Simulation summary

[transition-state theory on ωB97M-V//PBE0-D3(BJ)] gas-phase reaction As(vinyl)3 → AsH(vinyl)2 + C2H2 (remark: not checked against measurements): log10 k∞ (s⁻¹) at 200 °C = -25.6, log10 k∞ (s⁻¹) at 300 °C = -18.9, log10 k∞ (s⁻¹) at 400 °C = -14.1
[RPBE//rev-vdW-DF2] dissociation of adsorbed AlH2I into adsorbed AlH2 and I on the Al/Ni-terminated NiAl(110) surface (remark: this method puts whole depositions too far uphill): reaction energy E_rxn, non-interacting separate adsorbates = 0.12 eV
[HSE06 ΔSCF on r²SCAN+rVV10 geometries] dimerized Si(100) (2×1) fully covered by OH/H pairs, one per dimer, with the OH groups in line along one side of the row, F atom (bonded to Si of the surface) of reacted NF3 (split into N (on Si) and 3 × F (on Si)), coverage = 0.85/nm2 (remark: not checked against measurements; other products may be lower): chemical shift ΔEb of the fluorine 1s binding energy relative to fluorine bonded to nitrogen in NF3 vapour = -5.14 eV
[RPBE on r²SCAN geometries] B on W's site in amorphous WN, mean over sites (remark: not checked against measurements; a learned potential made the glass; some hops differ from the host atom's; only 2 sites gave a value; sites were chosen for an easy hop of the host's atom): ΔQ relative to W self-diffusion (ΔEm − Eb, vacancy mechanism, Eb > 0 for attraction) = -0.19 eV
[rev-vdW-DF2] the reaction O2* → 2 O* on Rh(111) precovered with 1.9 (EtCp) per nm², 1.57 nm² cell (remark: this method missed its lab check on clean surfaces' barriers; any barrier to entering the layer is left out): transition-state energy referenced to the vapour-phase reactant = -1.90 eV
[CCSD(T)//ωB97X-D3(BJ)] reaction ZrCl(NH2)2(g) + e⁻ → ZrCl(NH2)⁺(g) + NH2(g) + 2e⁻ (remark: not checked against measurements): Eth (thermochemical, 0 K) = 11.20 eV
[r²SCAN on r²SCAN+rVV10 geometries] polar orthorhombic Pca2₁ Hf0.5Zr0.5O2 with Gd on an Hf site paired with a vacant O site at the 180° domain wall on (010), with the tetragonal pattern reversed and the polar layers in register, which is locally Pbca, cations ordered in planes that alternate along c, charge +1, defect at (0, 0, 0) and (0.25, -0.25, -0.25) of the non-polar parent's cell, 3-fold O site, one defect per 53 Å² of wall (remark: not checked against measurements; the defect partly reverses its neighbours; the defect changes its form as the wall passes; the defect's form is only metastable; uncorrected for its images' field, which can attract the wall): magnitude of ΔE between the domains on either side of the wall = 0.235 eV
[RPBE//rev-vdW-DF2] reaction Ir(hfac)* → Ir* + hfac* on Ir(211), hfac: hexafluoroacetylacetonate (remark: the barrier may be too low, as DFT didn't follow the whole path): forward activation barrier from the adsorbed reactant = 0.69 eV
[r2SCAN meta-GGA] 4H-SiC (No. 186), silicon-site iron (FeSi), 4H polytype, hexagonal silicon site, q = -1, 5 unpaired spins: d_Fe–C (4 nearest C) = 2.00 Å, Fe–C bond-stretching stiffness for each of the 4 C atoms closest to Fe = 8.4 eV/Å²
[HSE06 ΔSCF on r²SCAN+rVV10 geometries] α-cristobalite SiO2(101) with 4.9 single silanols per nm², C atom (in C8H21HfN2O; bonded to 3 H and C; one of 4 alike) of the adsorbed product of the step O-Hf(NEt2)3* + H2O → O-Hf(NEt2)2(OH)* + HNEt2 (earlier: Hf(NEt2)4 binds at O-H and loses NEt2 as HNEt2), coverage 0.61 per nm² (remark: its lab check passed, but had no case like this; the product may have lower forms): C 1s core ionization energy (relative to the vacuum level of the surface with no adsorbate, calibrated using one experimental peak) = 289.96 eV
[ωB97M(2) with measured sublimation enthalpies] MoBr4 + 4/3 (CH3)2NNH2 → Mo + 4/3 CH3NCH2 + 2/3 N2 + 4 HBr (Mo solid, all other species in the gas phase) (remark: the same calculation in ωB97M-V missed its lab check): ΔH(298 K) of reaction = 0.24 eV
[r²SCAN+rVV10] tetragonal PbTiO3(001) thin film (space group P4mm) with rhodium (001) top and bottom electrodes shorted together, 17 cation planes thick, ending in TiO2, fcc Rh strained to fit the film, abrupt single-domain model (remark: not checked against measurements; carriers spilled into the film in r2SCAN+rVV10, so barriers and fields reflect a pinned band edge, not the interface): out-of-plane internal field E_int in the film (positive if parallel to the polarization) = -3.2 MV/cm
[DD-PBE0] H interstitial in amorphous In-Ga-Zn-O (In:Ga:Zn = 1:1:2), structure 5, 162 atoms per cell, EF = EC, μ = ½E(H2) (remark: a learned potential made the glass; the activation energy is too high, to judge by measurements): formation energy of the most stable site plus percolation barrier for migration, charge +1 = 0.70 eV
[r2SCAN meta-GGA] amorphous ternary oxide containing indium and gallium in a mole ratio of 3 to 1, Ga atom (bonded to 5 O; 3.12 Å from the defect) at an O vacancy (charge +2; the missing O was bonded to 3 In and 1 Ga; nearest metals In at 2.2 Å, Ga at 2.3 Å, In at 2.3 Å, In at 2.8 Å and Ga at 3.1 Å) (remark: such values missed their lab check; a learned potential made the glass): gallium-71 quadrupolar coupling C_Q = 15.3 MHz, ηQ = 0.79
[r²SCAN+rVV10] shorted thin-film capacitor of wurtzite-structured AlN(0001) with Si-terminated CoSi2(001) as top and bottom electrodes, film thickness 8 cation planes, fluorite CoSi2 electrodes strained to the film, sharp interfaces, single domain (remark: the same calculation in HSE06 missed its lab check; an electrode reconstructed): electron injection barrier at the electrode from which the polarization points away = 1.52 eV, electron barrier Φe at the interface with positive bound polarization charge = 2.70 eV, hole injection barrier at the electrode from which the polarization points away = 3.43 eV, Φp (P pointing toward the interface) = 2.25 eV
[DD-r²SCAN + one-dimensional multiphonon theory with HSE06 coupling] InGaZnO4 (No. 10), zinc-site lithium paired with a vacant indium site (LiZn–VIn), cation-ordered model, 6-fold O-coordinated In site, mean neighbour distance 2.19 Å, spin moment 2 μB at charge -2 and 1 μB at charge -3 (remark: one charge is never the lowest (negative U); the pair isn't bound at some charges; such values missed their lab check badly, and real capture can be far faster): direct multiphonon-emission cross section for conduction-band electron capture at 300 K, q = -2 = 1.1e-19 cm²
[binary-encounter-Bethe (BEB) theory on Hartree-Fock orbitals with an ωB97M-V threshold] gaseous WCl2Br2, name: dibromodichlorotungsten (remark: not checked against measurements; Hartree-Fock's electronic state may differ from DFT's): total electron-impact ionization cross section at 10 eV = 0.316 Å², total electron-impact ionization cross section at 12 eV = 0.705 Å², total electron-impact ionization cross section at 15 eV = 2.60 Å², total electron-impact ionization cross section at 20 eV = 7.17 Å², total electron-impact ionization cross section at 30 eV = 12.8 Å², total electron-impact ionization cross section at 50 eV = 17.1 Å²
[RPBE on rescaled rev-vdW-DF2 geometries] hafnium incorporated at one Si lattice site 0.4 Å beneath the TaSi2(10-12) surface (Si-terminated) (remark: the same calculation in rev-vdW-DF2 missed its lab check on pure metals): Hf_Si defect formation energy with chemical potentials from solid Hf and solid Si = 0.83 eV, segregation energy relative to the equivalent site 4.2 Å below the surface (negative if this site is favored) = -0.76 eV
[RPA@PBEsol//r²SCAN+rVV10] CO on θ-TaN(0001) with a full NH layer in place of the next N layer, adsorbed without dissociation, 1.12/nm² (remark: not checked against measurements; an idealized termination; a bond of the surface opens): adsorbate binding energy Eb (more negative = stronger binding) = -0.27 eV
[scalar-relativistic r²SCAN] isolated neutral Sn–Sb diatomic system, lowest state found, E_int/Vnn, with Vnn the nuclear repulsion energy (remark: not checked against measurements): ratio of the interatomic potential to the unscreened nuclear Coulomb repulsion at 2.4 Å = -0.000134
[HISS] vacant O site in amorphous In–Ga–Zn oxide (In:Ga:Zn = 2:1:3), structure 3, 162 atoms per cell, EF = EC, μ = ½E(O2) (remark: a learned potential made the glass; not checked against measurements; corrected for the glass's own relaxation): defect formation energy at the lowest-energy site, q = +2 = 2.21 eV
[r²SCAN with spin–orbit coupling] HfGa2 (No. 141), crystal structure from r2SCAN: average Fermi velocity = 6.30 ×10⁵ m/s
[RPBE-D3//r²SCAN+rVV10] atomic S adsorbed on hydroxylated monoclinic HfO2(-111), with 2.3 terminal OH and 2.3 bridging OH per nm², adsorbate loading of 0.76 per nm² (remark: not checked against measurements; a bond of the surface opens): adsorbate binding energy Eb (more negative = stronger binding) = -1.96 eV
[RPBE//rev-vdW-DF2] elementary step CH3NH* + * → CH3N* + H* on C54-TiSi2(111) with Si termination (remark: not checked against measurements): reaction energy E_rxn, non-interacting separate adsorbates = 0.13 eV
[ωB97M-V/SMD//B3LYP-D4] Si–O bond cleavage in Si(OH)3-OSiH3 (a cluster model of SiO2) by HF in aqueous solution, extra explicit waters: 6, etchant: 1 M, mechanism: associative (remark: this method missed its lab check): gas-phase electronic component of the free-energy barrier at 25 °C = -38.7 kJ/mol, continuum solvation contribution to the Gibbs energy of activation at 25 °C = 10.5 kJ/mol, ΔZPVE term in ΔG‡ (25 °C) = 22.3 kJ/mol, thermal enthalpy contribution to ΔG‡ at 25 °C = -6.1 kJ/mol, −TΔS‡ at 25 °C = 68.1 kJ/mol
[r2SCAN meta-GGA] diamond-cubic Ge (Fd-3m), P on Ge's site next to P on Ge's site, in its lowest form at each charge (remark: the pair may not be bound): (+1/0) defect level above the top of the valence band = 0.15 eV, pressure coefficient of the energy separation from the VBM up to the (+1/0) level = 17 meV/GPa, pressure coefficient of the depth of the (+1/0) charge transition level below the conduction band edge = 30 meV/GPa
[r2SCAN meta-GGA] amorphous In-Ga-Zn oxide (In:Ga:Zn = 1:4:1), O atom (bonded to 1 In, 1 Ga and 1 Zn; to 1 In, 1 Ga and 2 Zn without the defect; 2.93 Å from the defect) at an O vacancy holding one H (charge +1; as H on metal; the missing O was bonded to 3 Ga; nearest metals Ga at 1.8 Å, Ga at 2.0 Å, Ga at 2.1 Å, Ga at 2.8 Å and Ga at 3.4 Å) (remark: such values missed their lab check; a learned potential made the glass): ¹⁷O quadrupolar coupling constant C_Q = 5.44 MHz, ηQ = 0.56
[ωB97X-D3(BJ)] the product complex of the gas-phase abstraction MoBr4 + CH3 → MoBr3 + CH3Br, quartet: scissile Mo–Br bond distance = 2.70 Å, Mayer bond order of the reaction's scissile Mo–Br bond = 0.46, r(C–Br) for the bond made in the reaction = 1.94 Å, C-Br MBO (bond formed on reaction) = 0.95
[ωB97M-V/C-PCM//B3LYP-D4] acid hydrolysis of the Ge–F bond in Ge(OH)3-F by aqueous H3O⁺, extra explicit waters: 3, etchant: 1 M, mechanism: associative (remark: this method missed its lab check; the change with temperature is unreliable; probably too high, as the hydronium must stay beside the bond): per-bond log10 TST rate (rate in s⁻¹) for 1 M etchant at T = 80 °C = 0.4, per-bond log10 TST rate (rate in s⁻¹) for 1 M etchant at T = 160 °C = 0.7
[rev-vdW-DF2//r²SCAN+rVV10] β-Si3N4(0001) surface with 6.0 NH2/nm² and 6.0 NH/nm², reaction N-H* + Si(OEt)4 → N-Si(OEt)3* + EtOH (first ligand exchange), 1.50 nm² surface cell (remark: r2SCAN+rVV10 missed its lab check on barriers; a higher saddle may lie on the way): transition-state energy relative to the adsorbed state = 1.18 eV, ETS relative to separated reactants = 0.44 eV, reverse barrier from the adsorbed products = 0.72 eV, overall activation energy, largest rise from any state to a later one, with desorption included = 1.18 eV
[r2SCAN meta-GGA] the hcp Ru(0001) / 7.1 O atoms per nm² / fcc Rh(111) junction, listed from the bottom up, strained by up to 0.3%, close-packed rows parallel (remark: an idealized interface): average Bader charge of O atoms in the interlayer = -0.84 e, smallest distance between an oxygen atom and any ruthenium atom = 1.91 Å, smallest distance between an oxygen atom and any rhodium atom = 1.90 Å
[HSE06+D3(BJ)] an O dangling bond (backed by one Si) near the interface of amorphous SiO2 on monolayer MoS2, 0.5 Å into the amorphous SiO2 from interface 1 (remark: one site in one model; this method missed its lab check): isotropic O-17 hyperfine coupling constant of the atom with the largest spin density, charge state 0 = -151.4 MHz